First-principles data

r²SCAN+D3(BJ) run on ordered ZrPtSe2.5Te1.5 in P3m1, trigonal, biaxial ε_∥ = +2.4%, (0001) plane finished: perpendicular strain ε_⊥ along the (0001) normal = -2.292 %
PBEsol run on BaPb2Te3 in P-3m1, trigonal, biaxial ε_∥ = +1%, (0001) plane finished: hole eff. mass (directional harmonic avg.) = 0.276 m_0, median of the energy distribution of optical transitions = 2.767 eV, E(ε) − E(0) = 1.030 meV/atom, mean in-plane stress σ_∥ (positive = tensile) = 0.481 GPa
optPBE-vdW run on 3R-NbS2 in R3m finished: DOS near E_F (about ±0.2 eV) = 0.970 states/eV per atom, mean carrier speed at the Fermi energy = 2.058 10⁵ m/s, modulus of rigidity (Hill average) = 22.56 GPa, polycrystalline Young's modulus (Hill) = 57.91 GPa, stiffness matrix element C11 = 164.9 GPa, stiffness matrix element C12 = 62.61 GPa
LDA run on Pd3TeSe5 in R3, rhombohedral (remark: doubtful: it includes the strain energy of another functional's geometry) finished: enthalpy of formation = -0.34 eV/atom
r2SCAN run on Mg2Pt9Ru in P4/mmm, tetragonal finished: cell volume per atom = 15.1 Å3/atom
rVV10 run on SnPbAs2 in R3m, rhombohedral, shear strain of +3.6% between the [11-20] and [1-100] directions finished: DOS near E_F (about ±0.2 eV) = 0.556 states/eV per atom, mean carrier speed at the Fermi energy = 6.729 10⁵ m/s, E(ε) − E(0) = 2.499 meV/atom, stress in shear = 0.792 GPa
WC run on CrPd in P4/mmm finished: net spin moment = 0.00 Bohr magnetons per atom
PET-OMat-S (machine-learned potential) run on Sr3Ag2Zn2P4 in P-3m1, trigonal finished: K_0 = 58 GPa
MACE-MPA-0 (machine-learned potential) run on Ti7Rh6 in R-3m finished: frequency of the lowest Γ-point optical mode (negative values denote imaginary frequencies) = 54.66 cm⁻¹
HSEsol+SOC run on C2H6Hg2O6S2 in C2/c, monoclinic, external pressure of 4.5 GPa finished: calculated band gap = 4.21 eV
PET-OMat-S (machine-learned potential) run on Fe6TlGe in P4/mmm finished: frequency of the lowest Γ-point optical mode (negative values denote imaginary frequencies) = 89.36 cm⁻¹
r²SCANh run on C6H11NO2 in P-1, triclinic, uniaxial strain ∥ [010]: +0.5% (remark: doubtful: a label or description may not fit the structure that was computed) finished: calculated band gap = 6.26 eV